Pb5S4Se [C2/m] by HSE → cell volume per atom 27.1 A^3/atom
Mg2Zn2S3Te [R3m] by GGA-PBEsol → polycrystalline shear modulus in the Voigt-Reuss-Hill approximation 17.39 GPa, isotropic Young's modulus in the Voigt–Reuss–Hill (VRH) scheme 47.36 GPa, c11 90.28 GPa, c12 40.25 GPa, c13 35.84 GPa
IrIn2 [I4/mcm] by vdW-DF-cx → calculated electronic band gap 0.00 eV
LuAuSi [P63/mmc] by MACE-MPA-0 (machine-learned potential) → lowest zone-centre optic mode frequency (negative when imaginary) -88.72 cm⁻¹
Mg2RhAl3 [R-3m] by vdW-DF-cx → calculated electronic band gap 0.00 eV
Ba3Si5 [P-62m] by GGA-PBEsol → bulk resistivity at room temperature 131.9 micro-ohm cm
Cs2NaAlH6 [Fm-3m] by GGA-PBEsol → total (electronic + ionic) dielectric constant 9.2
In4N3Sb [Pmm2] by r²SCAN → cell volume per atom 19.1 A^3/atom
CaFeOS [P2_1], +1.2% (100) biaxial strain by GGA-PBEsol → max. Γ phonon freq. (computed cell) 568.5 cm⁻¹, maximum atom-resolved spin moment 2.790 μB, strain energy 2.007 meV/atom, mean in-plane stress σ_∥ (positive = tensile) 1.607 GPa
SO3 [P2_1/c] by HSE06+D3(BJ) → lowest zone-centre optic mode frequency (negative when imaginary) 41.60 cm⁻¹
MnFeNi [Imm2] by GGA-PBEsol (remark: doubtful; without LO-TO splitting) → highest phonon wavenumber at q = 0 (without LO–TO splitting) 284 cm⁻¹
Al6P3As2Sb [P3m1] by GGA-PBEsol → c33 152.3 GPa, c44 30.67 GPa, ν_H 0.279, Vickers hardness H_V from an empirical formula 5.813 GPa, longitudinal wave velocity of the polycrystalline aggregate 6.237 km s⁻¹, transverse acoustic velocity v_T in polycrystalline form 3.452 km s⁻¹
BaSiF6 [Fm-3m] by DFT-LDA → CBM effective mass 0.61 mₑ
ZnSc2HfO6 [R-3] by MACE-MPA-0 (machine-learned potential) (remark: without LO-TO splitting) → highest phonon wavenumber at q = 0 (without LO–TO splitting) 623 cm⁻¹
SrCa2F6 [P-31m], -0.8% (0001) biaxial strain by GGA-PBEsol → strain energy 0.457 meV/atom, mean in-plane stress σ_∥ (positive = tensile) -0.548 GPa
SnSi3 [P-6m2] by GGA-PBEsol → Θ_D (elastic) 382.5 K
Al6As5Sb [C222] by PET-OMAD-S+D3(BJ) (machine-learned potential) (remark: without LO-TO splitting) → highest phonon wavenumber at q = 0 (without LO–TO splitting) 382 cm⁻¹
BaB2HfO6 [R-3] by r²SCANh → calculated electronic band gap 6.34 eV
Y2NS [P63/mmc] by GGA-PBEsol → bulk resistivity at room temperature 26.3 micro-ohm cm
Zr2W2C3 [Imm2] by GGA-PBEsol → bulk resistivity at room temperature 53.9 micro-ohm cm
Hg3Zn2S5 [R3m] by PET-MAD-S 1.6 (machine-learned potential) → polycrystalline shear modulus in the Voigt-Reuss-Hill approximation 18.97 GPa, isotropic Young's modulus in the Voigt–Reuss–Hill (VRH) scheme 51.58 GPa, c11 85.69 GPa, c12 45.27 GPa, c13 44.25 GPa, c33 116.9 GPa
La3AuS6 [P-1] by PBE0 (remark: without LO-TO splitting) → highest phonon wavenumber at q = 0 (without LO–TO splitting) 351 cm⁻¹
LiCuHfBr6 [R3], +0.75% shear strain between [1-100] and [0001] by HSE06+D3(BJ) → lowest zone-centre optic mode frequency (negative when imaginary) 42.42 cm⁻¹
ZrTeH2 [R3m] by HSE → calculated smallest valence-to-conduction band gap at the same k-point 1.162 eV
ZnBiS2Cl [C2/m] by HSE → bulk modulus K 42 GPa
Cs2SN2 [R-3m] by GGA-PBEsol (remark: doubtful) → total (electronic + ionic) dielectric constant 13.8
MnFe2Ni [I4/mmm], -1% biaxial strain in the (001) plane by GGA-PBEsol (remark: doubtful) → magnetization M 0.46 μB per atom
CaMoN2 [P63/mmc] by GGA-PBEsol → bulk modulus K 237 GPa
La3CuGe3 [Imm2], -3% (001) biaxial strain by r²SCAN → maximum distance from Ge to its first-shell neighbors 2.589 Å, lattice strain Δd/d_0 of the (001) planes 1.902 %
Ga3N2As [P3m1], under biaxial strain of +2% in the (10-10) plane, other dimensions fixed by GGA-PBEsol (remark: without LO-TO splitting) → highest phonon wavenumber at q = 0 (without LO–TO splitting) 604 cm⁻¹
Al3NPAs [Imm2], uniaxial [010] strain of -0.5% by vdW-DF-C09 → cell volume per atom 17.4 A^3/atom
Na2CdOTe [P4/mmm] by SevenNet-0 (machine-learned potential) → polycrystalline shear modulus in the Voigt-Reuss-Hill approximation 21.13 GPa, isotropic Young's modulus in the Voigt–Reuss–Hill (VRH) scheme 55.42 GPa, c11 83.47 GPa, c12 26.28 GPa, c13 36.50 GPa, c33 75.84 GPa